{"compound": "baddeleyite-type HfO₂", "system": "pair made of a magnesium atom occupying a hafnium lattice site and a carbon atom occupying an oxygen lattice site, charge 0, spin 1, on the O site with 3 Hf at a mean 2.08 Å, about C1 symmetry, nucleus: Hf with 6 O at 2.03 to 2.28 Å and 1 C at 2.47 Å, 2.47 Å from the atom with the most spin", "method": "r²SCAN on HSE06 geometries", "remark": "the ground state is unsure; the isotropic part lacks core polarization", "Hf-177 isotropic HFCC [MHz]": 45.0, "¹⁷⁷Hf anisotropic hyperfine parameter b (A∥ = a + 2b) [MHz]": 4.38}
{"compound": "amorphous In-Zn mixed oxide with a molar In-to-Zn ratio of 2:1", "system": "Zn atom (bonded to 4 O; 3.97 Å from the defect) at interstitial H (charge +1; as a hydroxyl; nearest metals Zn at 2.5 Å, In at 2.6 Å, In at 2.6 Å, Zn at 2.7 Å and In at 2.8 Å)", "method": "HSE06 on r²SCAN geometries", "remark": "such values missed their lab check; a learned potential made the glass", "QCC C_Q for Zn-67 [MHz]": 18.8}
{"compound": "an N dangling bond (backed by three Ga) with added H near the interface of Si3N4 on the polar faces of GaN", "system": "1.0 Å into the GaN from interface 2, the N face, (000-1), of GaN against Si3N4", "method": "r2SCAN meta-GGA", "remark": "one site in one model; a lower structure may be missing; not checked against measurements", "energy gain on capture of a free H atom (positive if bound) without change of the charge state 0 [eV]": 4.77, "E_bind(H) (relative to the isolated atom, ε_F at the VBM of GaN, positive if exothermic) [eV]": 4.77, "binding energy with respect to free atomic hydrogen for a mid-gap Fermi level in GaN (positive means favourable) [eV]": 4.42, "energy gain on capture of a neutral H atom from vacuum (Fermi level at the GaN conduction-band minimum, positive if exothermic) [eV]": 3.24}
{"compound": "NH₂/H-terminated Si(100)-(2×1) (one of each per dimer, all NH₂ on the same side of the dimer row)", "system": "C atom (in C2H6In; bonded to 3 H and In; one of 2 alike) of the adsorbed product of the step N-H* + InMe3 → N-InMe2* + CH4, areal coverage of 0.85 per square nanometer", "method": "PBEsol ΔSCF on r²SCAN+rVV10 geometries", "remark": "its lab check passed, but had no case like this; the product may have lower forms", "C 1s core-level binding energy (CLBE, from the surface's pre-adsorption vacuum level, aligned to one measured peak) [eV]": 288.04}
{"compound": "SiH₂CH₃ adsorbate on the silicon-terminated (111) face of CoSi₂ already covered by 16.1 additional silicon atoms per square nanometer", "system": "cell cross-section 1.12 nm^2", "method": "r²SCAN+rVV10//rev-vdW-DF2", "remark": "the same calculation in rev-vdW-DF2 missed its lab check on clean surfaces", "energy of formation from CH₄(g), SiH₄(g) and H₂(g) [eV]": -0.63, "ΔΔE_ads vs. clean surface (positive = weaker binding) [eV]": 0.12}
{"compound": "monoclinic HfO₂(001) slab contacted on both sides by TiN(111)", "system": "interstitial H (0.9 Å outside the electrode's outer plane; nearest its centre are H at 0.0 Å, Ti at 1.9 Å and Ti at 2.0 Å) in a stack", "method": "PBEsol on r²SCAN geometries", "remark": "atoms' shifts narrowly missed their lab check; one small model of the interface", "mean initial-state N 1s core-electron binding energy shift (ΔCEBE) induced by the defect on 2 atoms lying 2.7 Å from its centre [eV]": 0.02, "Hf 4f ΔBE due to the defect (initial state, single atom, r = 2.7 Å from the defect centre) [eV]": 0.14, "O 1s ΔBE due to the defect (initial state, single atom, r = 3.0 Å from the defect centre) [eV]": -0.02, "O 1s ΔBE due to the defect (initial state, single atom, r = 3.2 Å from the defect centre) [eV]": 0.02, "Ti 2p ΔBE due to the defect (initial state, single atom, r = 3.2 Å from the defect centre) [eV]": 0.02, "Ti 2p ΔBE due to the defect (initial state, single atom, r = 3.4 Å from the defect centre) [eV]": 0.00}
{"compound": "interstitial H near the h-BN/monolayer WSe₂ interface", "system": "3.3 Å into the h-BN from interface 2, bonded to 1 N at charge +1, bonded to 2 B at charge -1", "method": "HISS", "remark": "one site in one model; one charge is only metastable; includes a wider rearrangement of the stack; not converged with the cell's size; the same calculation in HSE06 missed its lab check", "(+1/0) charge transition level above the VBM of monolayer WSe₂ [eV]": 2.47}
{"compound": "scission of the hafnium–oxygen bond of Hf(OH)₃-OZr(OH)₃, a cluster model of doped or mixed HfO₂, by HF in water", "system": "1 M etchant, 3 more waters treated explicitly, bond from the metal to the incoming group forms first", "method": "LC-ωPBE-D3(BJ)/SMD//B3LYP-D4", "remark": "this method missed its lab check; includes the metal's uptake of water; the metal may hold too few waters; forms with a further bridge, which can be much lower, were left out", "relative free energy of TS2 at 25 °C (Hf-O cleavage, separated reactants taken as zero) [kJ/mol]": -83.8, "product-complex free energy at 25 °C, referenced to the free reactants [kJ/mol]": -102.8}